First-principles data

| crystal | symmetry | functional | remark | E_mix (ref. Al2HfN2 and Y2HfN2, both R-3m) [meV atom⁻¹] |
|---|---|---|---|---|
| monoclinic Al1 Hf2 N4 Y3 | Cm, monoclinic | PET-OMAD-S (machine-learned potential) | doubtful: it includes the strain energy of another functional's geometry | 33.37 |